{"compound": "ferroelectric orthorhombic HfO2", "system": "tantalum interstitial", "method": "r2SCAN with HSE06 band edges", "remark": "a lower state may be missing; spin-orbit coupling matters here, and is left out; less sure for a partly filled d or f shell; the host's gap may be too narrow", "transition level ε(+/−) measured from the VBM [eV]": 4.96, "transition level ε(+/−) measured down from the CBM [eV]": 1.12}
{"compound": "4H-SiC", "space_group": "P63mc", "system": "Zn on C's site, on the 2b site with 4 Si neighbours at a mean 1.88 Å", "method": "hybrid DFT (HSE06)", "remark": "the host's gap may be too narrow", "transition level ε(2+/+) measured from the VBM [eV]": 0.91, "transition level ε(2+/+) measured down from the CBM [eV]": 2.23, "transition level ε(+/0) measured from the VBM [eV]": 1.62, "transition level ε(+/0) measured down from the CBM [eV]": 1.52, "transition level ε(0/−) measured from the VBM [eV]": 2.27, "transition level ε(0/−) measured down from the CBM [eV]": 0.87}